Simulation summary

At the r2SCAN+rVV10 level, the band of the O-H stretch of weakly hydrogen-bonded OH bonded to Si (the higher in wavenumber of 2 such; 2 modes per cell) at the reacting site before the step O-H* + SiMe2(NMe2)2 → O-SiMe(NMe2)2* + CH4 on α-cristobalite SiO2(101) with 4.9 single silanols per nm² (1.6 nm² cell) (remark: such values missed their lab check in r2SCAN+rVV10; rough for a hydrogen-bonded group) shows a Morse estimate of the anharmonic vibrational wave number of 3582 cm^-1. At the HSE06 level, diffusion of the pair of substitutional Al and a vacancy on Hf sites in bulk monoclinic HfO2 (net charge -5 e) (remark: the same calculation in r2SCAN missed its lab check; no finite-size charge correction) shows an energy barrier for migration of 3.28 eV.